DFT results

With r2SCAN + a Boltzmann size-effect model, we obtain for CaNiN in P42/mmc (averaged over orientations, single crystal with fully diffuse surfaces) (remark: not checked against measurements; its bulk resistivity comes from a calculation that missed its lab check) a resistivity of a 5 nm wide square wire at 295 K of 395 uOhm cm, a resistivity of a 10 nm wide square wire at 295 K of 216 uOhm cm, a resistivity of a 20 nm wide square wire at 295 K of 126 uOhm cm and a resistivity of a 50 nm wide square wire at 295 K of 71.3 uOhm cm. Calculations on YNi4Si in Cmmm ((011)-oriented top face, current direction [100], single-crystalline, specularity p = 0, a axis shorter than b) with r2SCAN + a Boltzmann size-effect model (remark: not checked against measurements; its bulk resistivity comes from a calculation that missed its lab check) yield a resistivity of a 5 nm wide square wire at 295 K of 55.8 uOhm cm, a resistivity of a 10 nm wide square wire at 295 K of 37.2 uOhm cm and a resistivity of a 20 nm wide square wire at 295 K of 27.8 uOhm cm. Calculations on ReBe2 in P63/mmc ((10-11) top surface, current along [-12-10], single crystal with fully diffuse surfaces) with r2SCAN + a Boltzmann size-effect model (remark: not checked against measurements; its bulk resistivity comes from a calculation that missed its lab check) yield a resistivity of a 5 nm wide square wire at 295 K of 37.7 uOhm cm, a resistivity of a 10 nm wide square wire at 295 K of 27.3 uOhm cm and a resistivity of a 20 nm wide square wire at 295 K of 22.1 uOhm cm. Calculations on C40 tantalum disilicide ((0001) surface orientation, [11-20] transport direction, no grain boundaries, purely diffuse surface scattering) with r2SCAN + a Boltzmann size-effect model (remark: not checked against measurements; its bulk resistivity comes from a calculation that missed its lab check) yield a resistivity of a 5 nm wide square wire at 295 K of 64.7 uOhm cm, a resistivity of a 10 nm wide square wire at 295 K of 51.5 uOhm cm and a resistivity of a 20 nm wide square wire at 295 K of 44.4 uOhm cm. With r2SCAN + a Boltzmann size-effect model, we obtain for ScPd in Pm-3m (no grain boundaries, completely diffuse surface scattering, orientation average) (remark: not checked against measurements; its bulk resistivity comes from a calculation that missed its lab check) a resistivity of a 5 nm wide square wire at 295 K of 26.5 uOhm cm, a resistivity of a 10 nm wide square wire at 295 K of 18.0 uOhm cm, a resistivity of a 20 nm wide square wire at 295 K of 13.9 uOhm cm and a resistivity of a 50 nm wide square wire at 295 K of 11.6 uOhm cm. Calculations on YNi2Si2 in I4/mmm ((100) surface orientation, [010] transport direction, no grain boundaries, purely diffuse surface scattering) with r2SCAN + a Boltzmann size-effect model (remark: not checked against measurements; its bulk resistivity comes from a calculation that missed its lab check) yield a resistivity of a 5 nm wide square wire at 295 K of 47.9 uOhm cm, a resistivity of a 10 nm wide square wire at 295 K of 34.2 uOhm cm and a resistivity of a 20 nm wide square wire at 295 K of 27.4 uOhm cm. With r2SCAN + a Boltzmann size-effect model, we obtain for D022 HfGa3 in I4/mmm ((101) single crystal, in-plane transport perpendicular to [010], fully diffuse surface scattering (p = 0)) (remark: not checked against measurements; its bulk resistivity comes from a calculation that missed its lab check) a resistivity of a 5 nm wide square wire at 295 K of 43.4 uOhm cm, a resistivity of a 10 nm wide square wire at 295 K of 27.5 uOhm cm and a resistivity of a 20 nm wide square wire at 295 K of 19.5 uOhm cm. With r2SCAN + a Boltzmann size-effect model, we obtain for NiAs-type nickel bismuthide ((11-20) surface orientation, [0001] transport direction, no grain boundaries, purely diffuse surface scattering) (remark: not checked against measurements; its bulk resistivity comes from a calculation that missed its lab check) a resistivity of a 5 nm wide square wire at 295 K of 39.8 uOhm cm, a resistivity of a 10 nm wide square wire at 295 K of 26.1 uOhm cm and a resistivity of a 20 nm wide square wire at 295 K of 18.9 uOhm cm. With r2SCAN + a Boltzmann size-effect model, we obtain for CrB-type calcium monosilicide ((011) single crystal, in-plane transport perpendicular to [100], fully diffuse surface scattering (p = 0)) (remark: not checked against measurements; its bulk resistivity comes from a calculation that missed its lab check) a resistivity of a 5 nm wide square wire at 295 K of 157 uOhm cm, a resistivity of a 10 nm wide square wire at 295 K of 109 uOhm cm and a resistivity of a 20 nm wide square wire at 295 K of 84.4 uOhm cm. Calculations on SrPt3Al2 in P6/mmm ((10-11) surface orientation, [-12-10] transport direction, no grain boundaries, purely diffuse surface scattering) with PBEsol + a Boltzmann size-effect model (remark: not checked against measurements; its bulk resistivity comes from a calculation that missed its lab check; the lattice has imaginary phonons at 295 K in one or more functionals) yield a resistivity of a 5 nm wide square wire at 295 K of 73.9 uOhm cm, a resistivity of a 10 nm wide square wire at 295 K of 52.8 uOhm cm and a resistivity of a 20 nm wide square wire at 295 K of 40.7 uOhm cm. Calculations on Ru2Al3 in I4/mmm ((100) single crystal, in-plane transport perpendicular to [010], fully diffuse surface scattering (p = 0)) with r2SCAN + a Boltzmann size-effect model (remark: not checked against measurements; its bulk resistivity comes from a calculation that missed its lab check) yield a resistivity of a 5 nm wide square wire at 295 K of 105 uOhm cm, a resistivity of a 10 nm wide square wire at 295 K of 61.4 uOhm cm and a resistivity of a 20 nm wide square wire at 295 K of 40.1 uOhm cm. Calculations on Heusler Ni2TaAl ((001) surface orientation, [110] transport direction, no grain boundaries, purely diffuse surface scattering) with RPBE + a Boltzmann size-effect model (remark: not checked against measurements; its bulk resistivity comes from a calculation that missed its lab check; the lattice has imaginary phonons at 295 K in one or more functionals) yield a resistivity of a 5 nm wide square wire at 295 K of 87.7 uOhm cm, a resistivity of a 10 nm wide square wire at 295 K of 74.0 uOhm cm and a resistivity of a 20 nm wide square wire at 295 K of 67.7 uOhm cm. With r2SCAN + a Boltzmann size-effect model, we obtain for ZrCo2Si2 in I4/mmm ((110) surface orientation, [1-10] transport direction, no grain boundaries, purely diffuse surface scattering) (remark: not checked against measurements; its bulk resistivity comes from a calculation that missed its lab check) a resistivity of a 5 nm wide square wire at 295 K of 50.6 uOhm cm, a resistivity of a 10 nm wide square wire at 295 K of 34.2 uOhm cm and a resistivity of a 20 nm wide square wire at 295 K of 25.5 uOhm cm. Calculations on MgCu4In in F-43m (no grain boundaries, completely diffuse surface scattering, orientation average) with r2SCAN + spin-orbit coupling + a Boltzmann size-effect model (remark: not checked against measurements; its bulk resistivity comes from a calculation that missed its lab check) yield a resistivity of a 5 nm wide square wire at 295 K of 26.6 uOhm cm, a resistivity of a 10 nm wide square wire at 295 K of 17.6 uOhm cm, a resistivity of a 20 nm wide square wire at 295 K of 13.1 uOhm cm and a resistivity of a 50 nm wide square wire at 295 K of 10.5 uOhm cm. Calculations on L21 ScCu2In ((110) surface orientation, [1-10] transport direction, no grain boundaries, purely diffuse surface scattering) with r2SCAN + a Boltzmann size-effect model (remark: not checked against measurements; its bulk resistivity comes from a calculation that missed its lab check) yield a resistivity of a 5 nm wide square wire at 295 K of 45.2 uOhm cm, a resistivity of a 10 nm wide square wire at 295 K of 28.9 uOhm cm and a resistivity of a 20 nm wide square wire at 295 K of 20.9 uOhm cm. Calculations on AlB2-type niobium diboride in P6/mmm (no grain boundaries, completely diffuse surface scattering, orientation average) with r2SCAN + spin-orbit coupling + a Boltzmann size-effect model (remark: not checked against measurements; its bulk resistivity comes from a calculation that missed its lab check) yield a resistivity of a 5 nm wide square wire at 295 K of 21.8 uOhm cm, a resistivity of a 10 nm wide square wire at 295 K of 15.7 uOhm cm, a resistivity of a 20 nm wide square wire at 295 K of 12.6 uOhm cm and a resistivity of a 50 nm wide square wire at 295 K of 10.9 uOhm cm. Calculations on NbRh in Pmma ((110) surface orientation, [001] transport direction, no grain boundaries, purely diffuse surface scattering) with PBEsol + a Boltzmann size-effect model (remark: not checked against measurements; its bulk resistivity comes from a calculation that missed its lab check; the lattice has imaginary phonons at 295 K in one or more functionals) yield a resistivity of a 5 nm wide square wire at 295 K of 36.4 uOhm cm, a resistivity of a 10 nm wide square wire at 295 K of 30.7 uOhm cm and a resistivity of a 20 nm wide square wire at 295 K of 28.0 uOhm cm. Calculations on ScRu3C in Pm-3m (no grain boundaries, completely diffuse surface scattering, orientation average) with r2SCAN + a Boltzmann size-effect model (remark: not checked against measurements; its bulk resistivity comes from a calculation that missed its lab check) yield a resistivity of a 5 nm wide square wire at 295 K of 39.3 uOhm cm, a resistivity of a 10 nm wide square wire at 295 K of 26.2 uOhm cm, a resistivity of a 20 nm wide square wire at 295 K of 19.4 uOhm cm and a resistivity of a 50 nm wide square wire at 295 K of 15.4 uOhm cm. With r2SCAN + a Boltzmann size-effect model, we obtain for CaCo2Si2 in I4/mmm ((001) surface orientation, [100] transport direction, no grain boundaries, purely diffuse surface scattering) (remark: not checked against measurements; its bulk resistivity comes from a calculation that missed its lab check) a resistivity of a 5 nm wide square wire at 295 K of 59.2 uOhm cm, a resistivity of a 10 nm wide square wire at 295 K of 36.2 uOhm cm and a resistivity of a 20 nm wide square wire at 295 K of 24.6 uOhm cm. Calculations on CrB-type HfAl (no grain boundaries, completely diffuse surface scattering, orientation average) with RPBE + a Boltzmann size-effect model (remark: not checked against measurements; its bulk resistivity comes from a calculation that missed its lab check) yield a resistivity of a 5 nm wide square wire at 295 K of 71.2 uOhm cm, a resistivity of a 10 nm wide square wire at 295 K of 53.1 uOhm cm, a resistivity of a 20 nm wide square wire at 295 K of 44.3 uOhm cm and a resistivity of a 50 nm wide square wire at 295 K of 39.4 uOhm cm. With r2SCAN + a Boltzmann size-effect model, we obtain for Nb in Im-3m ((110) top surface, current in that plane and perpendicular to [1-11], single crystal with fully diffuse surfaces) (remark: not checked against measurements; the phonons aren't converged) a resistivity of a 5 nm wide square wire at 295 K of 27.1 uOhm cm, a resistivity of a 10 nm wide square wire at 295 K of 23.2 uOhm cm and a resistivity of a 20 nm wide square wire at 295 K of 21.3 uOhm cm. Calculations on D022 Al3Hf in I4/mmm ((100) top surface, current along [010], single crystal with fully diffuse surfaces, D022 structure) with r2SCAN + a Boltzmann size-effect model (remark: not checked against measurements; its bulk resistivity comes from a calculation that missed its lab check) yield a resistivity of a 5 nm wide square wire at 295 K of 44.4 uOhm cm, a resistivity of a 10 nm wide square wire at 295 K of 26.8 uOhm cm and a resistivity of a 20 nm wide square wire at 295 K of 17.7 uOhm cm. Calculations on CaNi2Si in P63/mmc (no grain boundaries, completely diffuse surface scattering, orientation average) with PBEsol + a Boltzmann size-effect model (remark: not checked against measurements; its bulk resistivity comes from a calculation that missed its lab check) yield a resistivity of a 5 nm wide square wire at 295 K of 53.6 uOhm cm, a resistivity of a 10 nm wide square wire at 295 K of 35.0 uOhm cm, a resistivity of a 20 nm wide square wire at 295 K of 25.7 uOhm cm and a resistivity of a 50 nm wide square wire at 295 K of 20.4 uOhm cm. Calculations on orthorhombic dinickel silicide ((111) surface orientation, [1-10] transport direction, no grain boundaries, purely diffuse surface scattering) with r2SCAN + a Boltzmann size-effect model (remark: not checked against measurements; its bulk resistivity comes from a calculation that missed its lab check) yield a resistivity of a 5 nm wide square wire at 295 K of 39.1 uOhm cm, a resistivity of a 10 nm wide square wire at 295 K of 27.8 uOhm cm and a resistivity of a 20 nm wide square wire at 295 K of 22.1 uOhm cm. Calculations on Cu2Al3 in P-3m1 ((11-20) surface orientation, [0001] transport direction, no grain boundaries, purely diffuse surface scattering) with r2SCAN + a Boltzmann size-effect model (remark: not checked against measurements; its bulk resistivity comes from a calculation that missed its lab check) yield a resistivity of a 5 nm wide square wire at 295 K of 40.3 uOhm cm, a resistivity of a 10 nm wide square wire at 295 K of 24.3 uOhm cm and a resistivity of a 20 nm wide square wire at 295 K of 16.0 uOhm cm. Calculations on AlB2-type MgB2 in P6/mmm ((11-20) top surface, current along [0001], single crystal with fully diffuse surfaces) with r2SCAN + a Boltzmann size-effect model (remark: not checked against measurements; its bulk resistivity comes from a calculation that missed its lab check) yield a resistivity of a 5 nm wide square wire at 295 K of 29.1 uOhm cm, a resistivity of a 10 nm wide square wire at 295 K of 17.7 uOhm cm and a resistivity of a 20 nm wide square wire at 295 K of 11.7 uOhm cm. With r2SCAN + a Boltzmann size-effect model, we obtain for YCu2Si2 in I4/mmm ((111) single crystal, in-plane transport perpendicular to [1-10], fully diffuse surface scattering (p = 0)) (remark: not checked against measurements; its bulk resistivity comes from a calculation that missed its lab check) a resistivity of a 5 nm wide square wire at 295 K of 36.6 uOhm cm, a resistivity of a 10 nm wide square wire at 295 K of 23.1 uOhm cm and a resistivity of a 20 nm wide square wire at 295 K of 16.3 uOhm cm. Calculations on B2 ScAl in Pm-3m ((111) top surface, current in that plane and perpendicular to [10-1], single crystal with fully diffuse surfaces) with r2SCAN + a Boltzmann size-effect model (remark: not checked against measurements; its bulk resistivity comes from a calculation that missed its lab check) yield a resistivity of a 5 nm wide square wire at 295 K of 53.6 uOhm cm, a resistivity of a 10 nm wide square wire at 295 K of 33.7 uOhm cm and a resistivity of a 20 nm wide square wire at 295 K of 23.7 uOhm cm. With r2SCAN + a Boltzmann size-effect model, we obtain for ZrAu3 in Pmmn ((001) surface on top, current in-plane and orthogonal to [100], single-crystal, purely diffuse surfaces, a the shorter of the a and b axes) (remark: not checked against measurements; its bulk resistivity comes from a calculation that missed its lab check) a resistivity of a 5 nm wide square wire at 295 K of 36.5 uOhm cm, a resistivity of a 10 nm wide square wire at 295 K of 28.0 uOhm cm and a resistivity of a 20 nm wide square wire at 295 K of 23.8 uOhm cm. With r2SCAN + a Boltzmann size-effect model, we obtain for C54-titanium disilicide (upper face (110), I parallel to the (110) plane and ⊥ [1-10], single grain, diffuse surfaces (p = 0), lattice axes ordered a < b < c) (remark: not checked against measurements; its bulk resistivity comes from a calculation that missed its lab check) a resistivity of a 5 nm wide square wire at 295 K of 36.0 uOhm cm, a resistivity of a 10 nm wide square wire at 295 K of 23.7 uOhm cm and a resistivity of a 20 nm wide square wire at 295 K of 17.5 uOhm cm. Calculations on L12 Cu3Au in Pm-3m ((001) single crystal, in-plane transport perpendicular to [100], fully diffuse surface scattering (p = 0)) with r2SCAN + a Boltzmann size-effect model (remark: not checked against measurements; its bulk resistivity comes from a calculation that missed its lab check) yield a resistivity of a 5 nm wide square wire at 295 K of 20.0 uOhm cm, a resistivity of a 10 nm wide square wire at 295 K of 11.6 uOhm cm and a resistivity of a 20 nm wide square wire at 295 K of 7.31 uOhm cm. With RPBE + a Boltzmann size-effect model, we obtain for B2 CuZn (no grain boundaries, completely diffuse surface scattering, orientation average) (remark: not checked against measurements; its bulk resistivity comes from a calculation that missed its lab check) a resistivity of a 5 nm wide square wire at 295 K of 19.5 uOhm cm, a resistivity of a 10 nm wide square wire at 295 K of 12.2 uOhm cm, a resistivity of a 20 nm wide square wire at 295 K of 8.46 uOhm cm and a resistivity of a 50 nm wide square wire at 295 K of 6.27 uOhm cm.